Calculated properties

According to HSEsol, ScKTe2 (space group P63/mmc) has a single-crystal elastic constant C13 of 19.56 GPa, a single-crystal elastic constant C33 of 59.99 GPa, a single-crystal elastic constant C44 of 20.16 GPa, an isotropic Poisson ratio (VRH) of 0.250, a polycrystalline longitudinal elastic wave velocity vl of 3.719 km/s and a transverse sound velocity vt of the polycrystalline aggregate of 2.147 km/s.